Calculated properties

formula; case; functional; remark; result
O vacancy decorated with 2 H atoms near the amorphous Al2O3/amorphous InGa3Zn2O8 interface; at a depth of 0.7 Å in amorphous Al2O3 from interface 1; TASK; "one site in one model; the passivant doesn't stay bonded at the defect; includes a wider rearrangement of the stack; an unsure charge correction; the same calculation in HSE06 missed its lab check"; thermodynamic transition level ε(+4/0) relative to the valence band maximum of amorphous InGa3Zn2O8 2.17 eV
an O vacancy with added 2 H near the interface of amorphous HfO2 on amorphous InGa3Zn2O8; 2.0 Å into the amorphous HfO2 from interface 1; TASK; "one site in one model; one charge is only metastable; the same calculation in HSE06 missed its lab check"; thermodynamic transition level ε(+2/0) relative to the valence band maximum of amorphous InGa3Zn2O8 3.04 eV